Simulation summary

formula & space group & case & method & surface energy [J/m²] \\
\hline
SrMgPd$_2$ & R-3m & (11-20) surface plane, thickness t = 13.5 Å & r2SCAN & 0.9 \\